Q: What does PBEsol give for the ScCuSSe (001) surface (C2/m) (11.7 Å film)?
A: The electron affinity is 3.84 eV.

Task: estimate the vdW-DF3-opt2 result for the La5RuTe4 (001) surface (I4/m) (9.6 Å film).
Answer: density of states within about 0.2 eV of the Fermi level 0.838 states/eV per atom

Q: What does HLE16 give for KNaTiF6 (P312)?
A: The calculated widest gap near the Fermi level is 4.682 eV and the calculated gap between filled and empty levels is 4.682 eV.

Q: What does PET-MAD-S 1.6 (machine-learned potential) give for Nb3C2 (P4/mbm)?
A: The volume is 12.2 Å³ per atom.

Task: estimate the PBEsol result for gallium replacing germanium (Ga_Ge) (8-fold site) in Y2Pt4InGe3 (C222) (1 in 9).
Answer: density of states within about 0.4 eV of the Fermi level 0.556 states/eV per atom

Task: estimate the optB86b-vdW result for cadmium replacing magnesium (Cd_Mg) in MgIr2In (Fm-3m) (1 in 8).
Answer: density of states within about 0.4 eV of the Fermi level 0.364 states/eV per atom

Q: What does HSE06 give for a neutral interstitial oxygen atom (O_i) in La3Co2Sn7 (P2/m) (24-atom cell, from the pure elements) (remark: doubtful: it includes the strain energy of another functional's geometry)?
A: The formation energy is -3.25 eV.

Q: What does HSE06 give for the TiTa2WN4 (11-20) surface (P3m1) (5.8 Å film)?
A: The calculated band gap is 0.00 eV.